Computed values

formula, space group, case, theory, ionization energy [eV]
Ca2AuO2Br (11-20), R-3m, 3.8 Å thick film, r2SCAN+D4, 4.49